DFT results

MACE-MPA-0 (machine-learned potential) run on cubic RbPbBr3 (Pm-3m) finished: average volume per atom = 43.1 A^3/atom
DFT-PBE run on Cd2InP (Cmcm, no. 63) finished: average volume per atom = 26.1 A^3/atom
DFT-PBEsol run on C2SiTa (P3m1, no. 156) finished: average volume per atom = 12.1 A^3/atom
DFT-r2SCAN run on AuLiPd2 (Fm-3m, no. 225) finished: average volume per atom = 15.3 A^3/atom
MACE-MPA-0 (machine-learned potential) run on AlBi2LuO6 (P4/mmm, no. 123) finished: average volume per atom = 13.1 A^3/atom
DFT-r2SCAN run on KScHf2O6 (Amm2), at 5 GPa finished: average volume per atom = 13.2 A^3/atom
DFT-PBE run on B2FeNi (Pmn21, no. 31) finished: average volume per atom = 7.9 A^3/atom
DFT-PBE run on As2BaCo2 (I4/mmm, no. 139) finished: average volume per atom = 20.3 A^3/atom